Calculated properties

Formula; Space group; Theory; Result
Ga₂InIr; Cmcm; r2SCAN; "imaginary dielectric function ε2 (interband only) at 3 eV 21; imaginary dielectric function ε2 (interband only) at 5 eV 11"
C₂Ge₂La₅; Pbam; r2SCAN; "imaginary dielectric function ε2 (interband only) at 0.5 eV 26; imaginary dielectric function ε2 (interband only) at 0.75 eV 25; imaginary dielectric function ε2 (interband only) at 1 eV 25; imaginary dielectric function ε2 (interband only) at 1.25 eV 22; imaginary dielectric function ε2 (interband only) at 1.5 eV 20; imaginary dielectric function ε2 (interband only) at 2 eV 20"